amorphous indium-zinc oxide (1:5 In:Zn), O atom (neighbours Zn at 1.90 Å (which has 4 O), Zn at 2.02 Å (3 O), In at 2.10 Å (6 O), In at 2.37 Å (4 O); 3.08 Å from the defect) at an O vacancy holding one H (charge -1; as H on metal; the missing O was bonded to 4 Zn; nearest metals Zn at 1.9 Å, Zn at 1.9 Å, Zn at 2.0 Å, Zn at 2.5 Å and In at 3.0 Å) by DFT-r2SCAN (remark: not checked against measurements; a learned potential made the glass; it may ionize in a larger cell; metals trap two of the electrons, and in HSE06 such forms are almost never as stable as charge +1; without the cell's charged background, about 0.2 eV higher per unit of positive charge; with the core hole its sign may differ) → O 1s binding energy shift in the initial-state approximation, relative to the O mean in the pristine film -0.54 eV, initial-state oxygen 1s core-electron binding energy minus that of the same atom without the defect -0.50 eV
ruthenium dioxide (RuO2) (#136), P bound to the Ru vacancy, P next to 6 O, including the vacancy's formation, P taken from PH3 with release of H2, removed Ru referred to the pure element by RPBE on rescaled r2SCAN geometries (remark: not checked against measurements; run without spin, though r2SCAN would give the crystal moments) → heat of solution without zero-point correction -1.22 eV, heat of solution with the ZPE correction calculated in r2SCAN -1.37 eV
C (Fd-3m), Pd on C's site, charge 0, spin 1, about C3v symmetry, nucleus: C with 3 C at 1.48 to 1.51 Å and 1 Pd at 1.86 Å, 1.86 Å from the atom with the most spin, mean of 3 alike by DFT-HSE06 → isotropic ¹³C hyperfine coupling constant 22.6 MHz, b(¹³C) (where A∥ = a + 2b) 20.1 MHz, site spin magnetisation (Voronoi-cell integration) 0.328 electrons, l = 0 projected spin population in the atom's PAW sphere 0.013 electrons, p-projected spin magnetization within the atom's PAW sphere 0.214 electrons
reaction Ni(dmap)2(g) + 1/2 [Al(N(CH3)2)3]2(g) → Ni(s) + Al(N(CH3)2)2(dmap)(g) + Hdmap(g) + CH3NCH2(g), Hdmap: 1-dimethylamino-2-propanol, dmap: 1-dimethylamino-2-propoxide by rev-vdW-DF2 (remark: this method missed its lab check, putting depositions too far uphill) → ΔE_el for the reaction 0.09 eV, Gibbs free energy of reaction at 200 °C and 1 bar partial pressure of each gas -1.52 eV, Gibbs free energy of reaction at 300 °C and 1 bar partial pressure of each gas -1.83 eV, Gibbs free energy of reaction at 400 °C and 1 bar partial pressure of each gas -2.13 eV
cubic yttrium oxide, O-site P (P_O), with the pure elements as reservoirs by DFT-HSE06 (remark: an unsure finite-size correction; not checked against measurements) → energy of formation for net charge +7 with the electron chemical potential at the VBM -8.50 eV
amorphous 5:1:3 indium-gallium-zinc oxide, In atom (neighbours O at 2.07, 2.09, 2.11, 2.20 and 2.23 Å; nearest metal In at 3.21 Å; 5.32 Å from the defect) at an O vacancy holding one H (charge 0; as H on metal; the missing O was bonded to 2 In and 2 Zn; nearest metals Zn at 2.0 Å, In at 2.1 Å, In at 2.1 Å, Zn at 3.2 Å and Zn at 3.5 Å) by DFT-r2SCAN (remark: a learned potential made the glass; it may ionize in a larger cell; this form is never the stable one in HSE06) → site-projected s spin magnetisation (PAW sphere) 0.003 electrons, p-projected spin density integrated over the atomic PAW sphere 0.001 electrons, net spin of d character in the atom's projector augmented-wave sphere 0.001 electrons
triniobium aluminide (Nb3Al) (#223), unsupported nanowire of diameter 0.86 nm with its axis along [110], made, 24 atoms per repeat, as Al6Nb18, 300 K, current along the wire by DFT-r2SCAN (remark: not checked against measurements; magnetic here, unlike the bulk, perhaps spuriously; functionals differ widely on its moments) → ballistic conductance at E − E_F = -0.2 eV 1.79 G₀, ballistic conductance at E − E_F = -0.1 eV 1.27 G₀, ballistic conductance at E − E_F = +0.1 eV 1.22 G₀, ballistic conductance at E − E_F = +0.2 eV 1.37 G₀
clean β-Si3N4(0001) surface, surface Si atom (bonded to 3 N, and to N of the adsorbate; 0.2 Å below the adsorbate-free surface's top heavy atom; one of 2 alike) beside reacted SiH(NMe2)3 (split into C6H18N3Si (on N and Si) and H (on N)), coverage 0.67 per nm² by r2SCAN ΔSCF on r2SCAN+rVV10 geometries (remark: its lab check passed, but had no case like this; the surface is metastable, as it has a lower form; other products may be lower) → Si 2p3/2 BE (vs. E_vac of the adsorbate-free surface, one-point calibration to experiment) 107.54 eV, ΔE_B(Si 2p3/2) relative to the substrate line 0.73 eV, ΔBE_initial(Si 2p3/2) vs. substrate peak 0.76 eV, final-state (screening) contribution to the Si 2p3/2 binding energy shift from the substrate line -0.03 eV
CdF2(111), ligand transfer F* + SiHCl(CH3)2 → Cl* + SiHF(CH3)2, which hands Cl to a top Cd atom (originally bonded to 7 F), 1.50 nm² cell by r2SCAN+rVV10 (remark: not checked against measurements) → energy of the most stable bound configuration located relative to reactants at infinite separation -1.74 eV, E(separated products) − E(most strongly bound state found) 0.59 eV
amorphous indium-zinc oxide (1:1 In:Zn), In atom (bonded to 6 O; 3.16 Å from the defect) at interstitial H (charge -1; as H on metal; nearest metals Zn at 1.6 Å, Zn at 1.6 Å, In at 2.9 Å, In at 2.9 Å and In at 3.2 Å) by DFT-r2SCAN (remark: not checked against measurements; a learned potential made the glass; usually not the lowest form at this charge; includes a lasting rearrangement of the glass; without the cell's charged background, about 0.2 eV higher per unit of positive charge; with the core hole its sign may differ) → In 1s binding energy shift in the initial-state approximation, relative to the In mean in the pristine film -0.33 eV, initial-state indium 1s core-electron binding energy minus that of the same atom without the defect -0.08 eV
4H-silicon carbide, C–F complex (C_Si–F_i), on the hexagonal site of Si, net spin 0 μB at charge +1 and 1 μB at charge 0 by DD-r2SCAN (remark: one charge is never the lowest (negative U)) → mass-weighted atomic displacement between the relaxed +1 and 0 charge states 1.16 amu^½ Å, maximum atomic displacement between charge states +1 and 0 0.18 Å
hydroxylated monoclinic HfO2(001), with 7.6 bridging OH per nm², gain peak (mostly the O-H stretch of hydrogen-bonded OH bonded to two Hf; the lower in wavenumber of 2 such) in the infrared difference spectrum (after less before, reacting groups only, field normal to the surface, 20 cm-1 line width) of the step O-H* + (O)2HfCl2* → (O)3HfCl* + HCl (earlier: HfCl4 binds at O-H and loses Cl as HCl, then the grafted group loses Cl as HCl to another O-H; one surface proton had also moved), 1.1 nm² cell by r2SCAN+rVV10 (remark: such values missed their lab check in r2SCAN+rVV10; the product may have lower forms) → harmonic wavenumber 2902 cm^-1
RuO4 adsorbed on Si(111), with one Cl on each top Si atom, coverage 0.87 per nm², reacted: split into RuO2Cl (with Cl from the surface, on Si) and 2 × O (on Si), 2 Ru-O bonds opened by RPBE-D3//r2SCAN+rVV10 (remark: not checked against measurements; other products may be lower) → energy of reactive adsorption from the gas phase, negative for exothermic adsorption -3.68 eV
gaseous Mo(CO)5(py), name: pentacarbonyl(pyridine)molybdenum by binary-encounter-Bethe (BEB) theory on G0W0 levels//ωB97X-D3(BJ) (remark: not checked against measurements) → total ionization cross section at an incident electron energy of 8 eV 0.378 Å², total ionization cross section at an incident electron energy of 10 eV 1.65 Å², total ionization cross section at an incident electron energy of 12 eV 3.03 Å², total ionization cross section at an incident electron energy of 15 eV 5.59 Å², total ionization cross section at an incident electron energy of 20 eV 12.4 Å², total ionization cross section at an incident electron energy of 30 eV 22.9 Å²
the first transition state in the aqueous cleavage of the Si-N bond of Si(NH2)2(OH)-N(SiH3)2 (a cluster model of silicon nitride) by water (helped by NH3), 3 further explicit waters, etchant at 1 mol/L, associative path; at this point: Si-O forms and 2 H transfers by B3LYP-D4/C-PCM → Si–N(leaving group) distance 1.769 Å, imaginary frequency magnitude 676 cm^-1, forming Si–O bond distance 1.909 Å, bond angle between the attacking and departing groups 93 °
TiO2(101) (anatase, clean surface), ordered monolayer of the phosphonic acid C11H23O3P (R-PO(OH)2 → RPO3H* + H*, R = undec-10-enyl, H* on a surface anion), 2.58 molecules per nm², 1 per cell by optB88-vdW on rev-vdW-DF2 geometries (remark: this kind of calculation missed its lab check; such changes were mostly too negative) → vacuum level shift ΔE_vac on coating, excluding band bending -1.26 eV